α-Ga$_2$O$_3$ (R-3c) doped with Hf on 3.12% of the Ga sites (1.3×10²¹ cm⁻³), neutral dopants in a periodic supercell, undoped r2SCAN lattice parameters / DFT (r2SCAN) (remark: not checked against measurements) / mean linear lattice strain if the cell were freed 0.574 % / lattice strain along c if the cell were freed 0.566 % / lattice strain perpendicular to c if the cell were freed 0.579 % / linear lattice strain per dopant density 4.43 Å³ / computed change in the band gap from the dopants' lattice strain alone -0.193 eV
zinc-blende BP (F$\bar{4}$3m, no. 216), As at an interstitial site, charge state +1, free-carrier scattering neglected / r²SCAN + T-matrix and Boltzmann transport (remark: this method missed its lab check on dopants that give free carriers) / threshold defect concentration (lowering the lattice thermal conductivity at 300 K by 10%) 8.1e+17 cm⁻³ / threshold defect concentration (lowering the lattice thermal conductivity at 300 K by 50%) 1.6e+19 cm⁻³
Ca- and Nb-codoped o-ZrO$_2$ (Pca2₁), Ca at 6.25% and Nb at 12.5% of the cation sublattice, stress-free, one Zr$_{26}$Nb$_4$Ca$_2$O$_{64}$ SQS, homogeneous ferroelectric reversal, oxygen shifting across the cation planes via the Pbcm phase / DFT (PBEsol) (remark: not checked against measurements) / switching barrier 123.7 meV per formula unit / energy of the reversed state relative to the start, with the dopants left in place 3.4 meV per formula unit / spontaneous polarization (half the charge switched along c) 68.3 μC/cm²
tantalum at a coherent Σ3 (111)[1$\bar{1}$0] twin boundary in face-centered cubic iridium, Ir-site substitution, solute areal density 3.12 nm⁻² / PBEsol with spin–orbit coupling + Landauer transport (remark: the same calculation in r2SCAN missed its lab check on pure metals' clean boundaries; may not be converged) / specific resistance added to the clean boundary's 0.205 fΩ m² / specific resistance 0.342 fΩ m² / mean electron reflection probability 38.3 % / Landauer conductance per area 1.118 ×10¹⁵ S/m²
gas-phase conversion of Ga(C$_2$H$_5$)$_3$ to Ga(CH$_3$CH$_2$O)(C$_2$H$_5$)$_2$ via protonolysis by CH$_3$CH$_2$OH with release of C$_2$H$_6$ / ωB97M-V//ωB97X-D3(BJ) (remark: this method missed its lab check on activation energies) / activation enthalpy at 298 K (from separated reactants, singlet path) 26.8 kJ/mol
clean (110)-oriented GaAs surface, Si atom (bonded to 2 N and 2 C) of intact adsorbed SiMe2(NMe2)2, surface concentration Γ = 0.74 nm⁻² / r²SCAN ΔSCF on r²SCAN+rVV10 geometries (remark: its lab check passed, but had no case like this) / core-level Si 2p3/2 binding energy (from the vacuum level of the adsorbate-free surface, calibrated to one measured line) 106.45 eV
3C-SiC (F-43m), V migration by the interstitial mechanism, path: the lowest for long-range travel, charge +2 / DFT (r2SCAN) (remark: a change of spin could lower the barrier; not checked against measurements) / migration barrier 2.85 eV
bond-cleaving attack of F⁻ in water on the Ti–N bond of TiF$_3$-NHTi(OH)$_3$ (a model cluster for an oxidized Ti nitride surface), 3 added explicit waters, c(etchant) = 1 mol/L, via initial addition of the new group to the metal / ωB97M-V/C-PCM//B3LYP-D4 (remark: this method missed its lab check; the change with temperature is unreliable; the metal has fewer neighbors than in many solids, so may react far more easily than its film; the metal may hold too few waters; ωB97M-V's barriers on metals are below measured ones; forms with a further bridge, which can be much lower, were left out) / log10 of the Eyring rate per bond in s⁻¹ (80 °C, 1 mol/L of etchant) 7.3
AlH3(N(CH3)3) adsorbed on Al-terminated RuAl(100) precovered with 2.5 Me-amd per nm², 1.61 nm² cell, Me-amd: N,N'-dimethylacetamidinate / optB88-vdW//rev-vdW-DF2 (remark: the same calculation in rev-vdW-DF2 missed its lab check on clean surfaces; the clean surface's cell may differ in width) / change in adsorption energy from the clean surface (positive if weaker) 0.40 eV
monoclinic ZrO$_2$ (P2$_1$/c, no. 14), Al–C complex (Al$_\text{Zr}$–C$_\text{O}$), charge +1, on the O site with 3 Zr at 2.05 to 2.16 Å, atom: Al with 4 O at 1.83 to 1.94 Å and 1 C at 1.92 Å, part of the defect / PBEsol ΔSCF on r²SCAN geometries (remark: such values missed their lab check, which had only other elements) / core-level Al 2p binding-energy shift (relative to Al on Zr's site at charge -1) -0.89 eV
Si, substitutional Au impurity next to vanadium at an interstitial site, charge +2, spin 1, about C2v symmetry, nucleus: V with 9 Si at 2.45 to 2.77 Å and 1 Au at 2.75 Å, part of the defect and with the most spin / hybrid DFT (HSE06) (remark: not checked against measurements) / quadrupole coupling eQVzz/h of ⁵¹V 3.31 MHz / field-gradient asymmetry η 0.40
reaction [Ru(C$_5$H$_7$O$_2$)(H$_2$O)$_4$]²⁺ + C$_5$H$_7$O$_2$⁻ ⇌ [Ru(C$_5$H$_7$O$_2$)$_2$(H$_2$O)$_2$]⁺ + 2 H$_2$O in aqueous solution, ligand, in any protonation state: acetylacetonate / ωB97M-V/SMD//B3LYP-D4 with no outer waters (remark: this method missed its lab check; the method's mean absolute error on like measurements is 9.3 log units) / log10 of the binding constant at 25 °C 23.7 / standard Gibbs energy of reaction at 25 °C -135.5 kJ/mol